Calculated properties

La1 O9 Ta3 [Pnma, orthorhombic]
functional: r²SCAN shifted to the HSE06 gap
n_a(589 nm): 2.20
n_b(589 nm): 2.30
index of refraction along c at a wavelength of 589 nm: 2.19